First-principles data

With HSE06, we obtain for the Ti_Al–Si_Al center in aluminum nitride (charge +1, spin 1/2, about C1 symmetry, nucleus: Al with 4 N at 1.87 to 1.95 Å, 3.17 Å from the atom with the most spin) (remark: the sign means little, as η is near 1) a quadrupole coupling eQVzz/h of ²⁷Al of 4.20 MHz and a field-gradient asymmetry η of 0.95.
With PBEsol on HSE06 geometries, we obtain for Ca on Al's site next to Zr on Al's site in α-Al2O3 (R-3c) (charge +2, spin 1, about C1 symmetry, nucleus: Al with 6 O at 1.80 to 2.19 Å, 2.19 Å from the atom with the most spin) a quadrupole coupling eQVzz/h of ²⁷Al of -6.56 MHz and a net spin on the atom (in its Voronoi cell) of -0.002 electrons.
Calculations on the B_Si–Al_Si center in beta-silicon nitride (charge -1, spin 1/2, about Cs symmetry, nucleus: Al with 4 N at 1.82 to 1.90 Å, part of the defect, 1.9 Å from the atom with the most spin) with r²SCAN on HSE06 geometries yield a quadrupole coupling eQVzz/h of ²⁷Al of -5.01 MHz and a net spin on the atom (in its Voronoi cell) of -0.002 electrons.